With DD-PBE0 on HSE06 geometries, we obtain for Cu substituting for Si (Cu_Si) in alpha-quartz SiO2 in P3221, #154 (charge +1, spin 2, about C2 symmetry, nucleus: O with 1 Si at 1.65 Å and 1 Cu at 1.74 Å, 1.74 Å from the atom with the most spin, mean of 2 alike) (remark: a lower, rearranged state exists) a ¹⁷O Fermi contact term of -18.3 MHz, an anisotropic part b of the ¹⁷O hyperfine interaction (A∥ = a_iso + 2b) of -15.0 MHz, a ¹⁷O nuclear quadrupole coupling e²Qq/h of 5.77 MHz and a site spin magnetisation (Voronoi-cell integration) of 0.474 electrons.

With DD-PBE0 on HSE06 geometries, we obtain for a native O interstitial (O_i) in o-HfO2 in Pca21, #29 (charge +1, spin 1/2, about C1 symmetry, nucleus: O with 1 O at 1.32 Å and 3 Hf at 2.15 to 2.85 Å, part of the defect, 1.32 Å from the atom with the most spin) (remark: this charge is never the stable one; the electron may be partly the host's own) a ¹⁷O Fermi contact term of -28.3 MHz, an anisotropic part b of the ¹⁷O hyperfine interaction (A∥ = a_iso + 2b) of -63.7 MHz, a ¹⁷O nuclear quadrupole coupling e²Qq/h of -14.4 MHz and a site spin magnetisation (Voronoi-cell integration) of 0.348 electrons.